Simulation summary

Task: estimate the DFT-r2SCAN result for orthorhombic Mo-Nb-W compound Mo$_2$NbW$_5$ (Cmmm).
Answer: volumetric mass density 15.55 g cm⁻³, ⟨d$_{NN}$⟩ 2.744 Å, unit cell dimension a 6.354 Å, b 12.73 Å, c lattice constant 6.356 Å and avg. NN distance at the Mo site (8 neighbors) 2.749 Å

Q: What does SOGGA give for monoclinic Nb-W-Mo compound NbW$_2$Mo$_4$ (C2/m)?
A: The cell volume per atom is 15.6 Å3/atom.

Q: What does DFT (LDA) give for tetragonal potassium manganese chloride K$_3$MnCl$_5$ (I4/mcm) (ferromagnetic (101) planes stacked antiferromagnetically)?
A: The largest atomic spin magnetic moment is 4.165 μB.

Task: estimate the DD-r2SCANH result for SiCl4 (I-43m) (remark: doubtful: the result may owe much to the strain of another method's geometry).
Answer: spectral reflectance at 589 nm 3.713 %, 589 nm refractive index 1.477 and 193 nm refractive index 1.556

Q: What does PBEsol+U give for a two-dimensional structure of chromium(III) oxychloride (uniaxial strain of +1% in the sheet plane, transverse to the shortest primitive vector, no Poisson relaxation)?
A: The total magnetic moment per atom is 1.00 μB per atom.

Q: What does DFT-r2SCAN give for Pb4S3Te (C2/m) (-0.75% uniaxial strain along [100])?
A: The cell volume per atom is 28.5 Å3/atom.

Q: What does DD-PBE0 give for cubic zinc telluride?
A: The computed E$_{gap}$ is 1.83 eV.
As measured, ZnTe (F-43m) has a band gap of 2.26 eV (bulk).

Q: What does r2SCAN+rVV10 give for trigonal niobium tungsten molybdenum sulfide NbW$_2$MoS$_8$ (P3m1) (uniaxial [1-100] strain of +1.2%)?
A: The density of electronic states g(E) within roughly 0.4 eV on either side of the Fermi level is 0.195 states/eV per atom, the E$_{strain}$ is 1.668 meV per atom and the uniaxial stress (tension positive) is 2.451 GPa.